DFT results

amorphous Si₄₄O₆₆ (SiOₓ, x = 1.5), reaction Si-Si + H2 → Si-H + H-Si of one molecule with one Si-Si bond, at one 2.36 Å bond picked for a low transition state and for a low product, with the attacked Si bonded to 2 O and 2 Si, and the leaving Si to 2 O and 2 Si at angles of 100°, 101° and 108° to the bond | transition-state theory on r²SCAN+rVV10 (remark: not checked against measurements; the glass is a bond-switching model; other bonds change too; the highest of 2 saddles; no tunnelling or back reaction) | log10 of the frequency factor in s⁻¹ at 25 °C, zero-point term included: 13.6 | log10 of the first-order rate constant in s⁻¹ at 400 °C for a molecule adjacent to the bond: 2.1 | log10 of the reaction rate per bond in s⁻¹ at 400 °C, in equilibrium with the gas at 1 bar: -6.9 | log10 of the frequency factor in s⁻¹ at 400 °C, zero-point term included: 12.8 | log10 of the first-order rate constant in s⁻¹ at 900 °C for a molecule adjacent to the bond: 6.3 | log10 of the reaction rate per bond in s⁻¹ at 900 °C, in equilibrium with the gas at 1 bar: -1.2
vitreous GeSe, reaction Ge-Se + NH3 → Ge-NH2 + H-Se of one molecule with one Ge-Se bond, at one 2.4 Å bond picked as typical, with the attacked Ge bonded to 4 Se, and the leaving Se to 2 Ge at an angle of 98° to the bond | transition-state theory on r²SCAN+rVV10 (remark: not checked against measurements; a learned potential made the glass; other bonds change too; includes the molecule's move from another atom, where it may react more easily; a higher saddle may lie on the way; no tunnelling or back reaction) | log10 of the frequency factor in s⁻¹ at 25 °C, zero-point term included: 15.7 | log10 of the first-order rate constant in s⁻¹ at 400 °C for a molecule adjacent to the bond: 3.6 | log10 of the frequency factor in s⁻¹ at 400 °C, zero-point term included: 14.4 | log10 of the first-order rate constant in s⁻¹ at 900 °C for a molecule adjacent to the bond: 7.8 | log10 of the frequency factor in s⁻¹ at 900 °C, zero-point term included: 14.0
Si-rich hydrogenated amorphous silicon nitride (a-SiN:H, 13 at.% H, Si₅₂N₅₆H₁₆ supercell), reaction Si-H + H2 → Si-H + H2 of one molecule with one Si-H bond, at one 1.49 Å bond picked for a low transition state, with the attacked Si bonded to 1 H, 2 N and 1 Si, and the leaving H to 1 Si | transition-state theory on r²SCAN+rVV10 (remark: not checked against measurements; the glass is a bond-switching model; other bonds change too; no tunnelling or back reaction) | log10 of the frequency factor in s⁻¹ at 25 °C, zero-point term included: 10.2 | log10 of the first-order rate constant in s⁻¹ at 400 °C for a molecule adjacent to the bond: -4.2 | log10 of the reaction rate per bond in s⁻¹ at 400 °C, in equilibrium with the gas at 1 bar: -7.3 | log10 of the frequency factor in s⁻¹ at 400 °C, zero-point term included: 10.1 | log10 of the first-order rate constant in s⁻¹ at 900 °C for a molecule adjacent to the bond: 1.7 | log10 of the reaction rate per bond in s⁻¹ at 900 °C, in equilibrium with the gas at 1 bar: -1.4
vitreous GeS₂, reaction Ge-S + NH3 → Ge-NH2 + H-S of one molecule with one Ge-S bond, at one 2.15 Å bond picked for a low transition state, with the attacked Ge bonded to 3 S, and the leaving S to 2 Ge at an angle of 105° to the bond | transition-state theory on r²SCAN+rVV10 (remark: not checked against measurements; a learned potential made the glass; the highest of 2 saddles; no tunnelling or back reaction) | log10 of the frequency factor in s⁻¹ at 25 °C, zero-point term included: 15.5 | log10 of the first-order rate constant in s⁻¹ at 400 °C for a molecule adjacent to the bond: 1.6 | log10 of the reaction rate per bond in s⁻¹ at 400 °C, in equilibrium with the gas at 1 bar: 1.6 | log10 of the frequency factor in s⁻¹ at 400 °C, zero-point term included: 14.1 | log10 of the first-order rate constant in s⁻¹ at 900 °C for a molecule adjacent to the bond: 6.5 | log10 of the reaction rate per bond in s⁻¹ at 900 °C, in equilibrium with the gas at 1 bar: 6.3
BPSG (Si₂₈B₆P₄O₇₅ model, Si:B:P = 14:3:2), reaction P=O + HCl → P(Cl)-OH of one molecule with one P=O bond, at one 1.45 Å bond picked for a low transition state and for a low product, with the attacked P bonded to 4 O, and the double bond's O to 1 P | transition-state theory on r²SCAN+rVV10 (remark: not checked against measurements; the glass is a bond-switching model; no tunnelling or back reaction) | log10 of the frequency factor in s⁻¹ at 25 °C, zero-point term included: 11.5 | log10 of the first-order rate constant in s⁻¹ at 400 °C for a molecule adjacent to the bond: 3.6 | log10 of the reaction rate per bond in s⁻¹ at 400 °C, in equilibrium with the gas at 1 bar: 0.6 | log10 of the frequency factor in s⁻¹ at 400 °C, zero-point term included: 12.3 | log10 of the first-order rate constant in s⁻¹ at 900 °C for a molecule adjacent to the bond: 7.6 | log10 of the reaction rate per bond in s⁻¹ at 900 °C, in equilibrium with the gas at 1 bar: 2.9
vitreous As₂Se₃, reaction Se-Se + H2O → Se-OH + H-Se of one molecule with one Se-Se bond, at one 2.36 Å bond picked as typical, with the attacked Se bonded to 1 Se and 1 As, and the leaving Se to 1 Se and 1 As at an angle of 108° to the bond | transition-state theory on r²SCAN+rVV10 (remark: not checked against measurements; a learned potential made the glass; the highest of 2 saddles; no tunnelling or back reaction) | log10 of the frequency factor in s⁻¹ at 25 °C, zero-point term included: 14.0 | log10 of the first-order rate constant in s⁻¹ at 400 °C for a molecule adjacent to the bond: -6.6 | log10 of the reaction rate per bond in s⁻¹ at 400 °C, in equilibrium with the gas at 1 bar: -10.1 | log10 of the frequency factor in s⁻¹ at 400 °C, zero-point term included: 12.7 | log10 of the first-order rate constant in s⁻¹ at 900 °C for a molecule adjacent to the bond: 1.2 | log10 of the reaction rate per bond in s⁻¹ at 900 °C, in equilibrium with the gas at 1 bar: -3.1